The I2 stacking fault on (0001) in ZnS (P63mc) (image separation of 50 Å) was studied in HSE06 on r2SCAN geometries, where its calculated band gap without the fault equals 3.443 eV.
The four-layer cubic inclusion on (0001) in InP (P63mc) (two interfaces together, periodic repeat of 55 Å) was studied in HSE06 on r2SCAN geometries (remark: not checked against measurements), where its calculated band gap without the fault equals 1.416 eV.
The stacking fault (4,1) on (0001) in SiC (P63mc) (4H polytype, Zhdanov numbers counted towards the Si face, repeated every 53 Å) was studied in r2SCAN (remark: not checked against measurements), where its calculated band gap without the fault equals 2.607 eV.
Within HSE06 on r2SCAN geometries, the coherent twin boundary on (111) in CdTe (F-43m) (a rotation twin, under 3% tensile strain along the plane's normal, counting the work against that constant stress, repeated every 35 Å) (remark: not checked against measurements) is found to have a calculated band gap without the fault of 1.355 eV.
Within r2SCAN, the I2 stacking fault on (0001) in ZnO (P63mc) (εzz = +3% (z ∥ plane normal), enthalpy at the corresponding fixed σzz, repeat distance 48 Å) (remark: not checked against measurements) is found to have a calculated band gap without the fault of 1.170 eV.
The (111) intrinsic stacking fault in InSb (F-43m) (εzz = −3% (z ∥ plane normal), enthalpy at the corresponding fixed σzz, repeat distance 51 Å) was studied in HSE06 on r2SCAN geometries (remark: not checked against measurements; the cell has little or no gap), where its calculated band gap without the fault equals 0.322 eV.
Within r2SCAN, the (0001) intrinsic stacking fault with ...ABABCBCB... stacking in BN (P63mc) (image separation of 48 Å) (remark: not checked against measurements) is found to have a calculated band gap without the fault of 5.735 eV.
The coherent twin boundary on (111) in ZnTe (F-43m) (a rotation twin, under 3% tensile strain along the plane's normal, counting the work against that constant stress, repeated every 36 Å) was studied in HSE06 on r2SCAN geometries (remark: not checked against measurements), where its calculated band gap without the fault equals 2.009 eV.